Computed values

- Nb on Pt's site in free-standing monolayer 1T-PtS2: HSE06 hybrid DFT (remark: a charge is only barely stable) most stable charge state for EF at midgap 0.00 e, highest stable charge state 1 e, minimum stable defect charge q_min -1 e
- Sn adatom on free-standing phosphorene: HSE06 hybrid DFT most stable charge state for EF at midgap 0.00 e, highest stable charge state 1 e, minimum stable defect charge q_min 0.00 e
- S on Te's site in free-standing monolayer GaTe: HSE06 hybrid DFT most stable charge state for EF at midgap 0.00 e, single stable charge state 0.00 e
- luzonite Ga₀.₇₅Al₀.₂₅As, K at the Al position (KAl), chemically ordered alloy, elemental reservoirs (Δμi = 0 for all species): HSE06 hybrid DFT (remark: not checked against measurements) stable charge state q at midgap EF -2 e, formation energy at the VBM for charge state +1 3.88 eV, formation energy at the VBM for charge state -1 4.77 eV, formation energy at the VBM for charge state -2 5.60 eV